Simulation summary

Crystal; Symmetry; Theory; DOS at the Fermi level [states/eV per atom]; Average band velocity magnitude at EF [10⁵ m/s]; Hill shear modulus [GPa]; Isotropic Young's modulus in the Voigt–Reuss–Hill (VRH) scheme [GPa]; Elastic tensor component C11 [GPa]; Elastic tensor component C12 [GPa]; experimental value
Rh; Fm3̄m; r2SCAN; 1.240; 6.409; 165.8; 416.6; 452.7; 200.9; shear modulus 150 GPa (298 K), Young's modulus 386 GPa (293 K, 99% purity), C11 413 GPa (fcc, 300 K), C12 194 GPa (fcc, 300 K)